Computed values

PBEsol on HSE06 geometries run on 4H-SiC with SiO2 films on its polar faces, C vacancy (charge 0; 1.3 Å into the 4H-SiC from the interface at the Si face (0001) of 4H-SiC; nearest its centre are O at 1.1 Å, Si at 1.8 Å and Si at 1.9 Å) in a stack (remark: atoms' shifts narrowly missed their lab check; one small model of the interface; atoms move off their sites) finished: initial-state C 1s binding-energy shift caused by the defect (mean over 2 atoms 3.0 Å from the defect's centre) = 0.37 eV, initial-state C 1s binding-energy shift caused by the defect (mean over 3 atoms 3.1 Å from the defect's centre, the lower in value of 2 sorts there) = -0.03 eV, initial-state C 1s binding-energy shift caused by the defect (one atom 3.1 Å from the defect's centre, the higher in value of 2 sorts there) = 0.58 eV, initial-state C 1s binding-energy shift caused by the defect (one atom 3.2 Å from the defect's centre, the lower in value of 2 sorts there) = -0.21 eV, initial-state C 1s binding-energy shift caused by the defect (mean over 2 atoms 3.2 Å from the defect's centre, the higher in value of 2 sorts there) = -0.11 eV, initial-state O 1s binding-energy shift caused by the defect (one atom 3.4 Å from the defect's centre) = -0.06 eV